formula	symmetry	method	lowest q = 0 optical phonon frequency ν$_{opt}$ (minus sign if imaginary) [cm-1]
MgPbSe$_{2}$	#31	LDA	-25.61